First-principles data

| Crystal | System | Functional | Remark | Result |
|---|---|---|---|---|
| amorphous oxide of In and Ga in the atomic ratio 1:5 | Ga atom (bonded to 5 O; to 4 O without the defect; 3.73 Å from the defect) at interstitial H (charge +1; as a hydroxyl; nearest metals Ga at 2.3 Å, Ga at 2.6 Å, Ga at 2.8 Å, Ga at 2.8 Å and Ga at 2.8 Å) | HSE06 on r2SCAN geometries | such values missed their lab check; a learned potential made the glass; the sign means little, as η is near 1 | ⁷¹Ga C_Q -16.1 MHz |
| amorphous Si3N4 at surface coverages of 4.3 nm⁻² for NH2 and 4.3 nm⁻² for NH | band of the Si-N stretch of NH2 bonded to Si (mixed with the motion of the slab's own bonds; the higher in wavenumber of 2 such; 4 modes per cell) at the reacting site before the step N-H* + SiMe3(NMe2) → N-SiMe3* + HNMe2, 1.2 nm² surface cell | rev-vdW-DF2 | one small patch, and a learned potential made the glass | ⟨d⟩ of the stretching bonds 1.740 Å |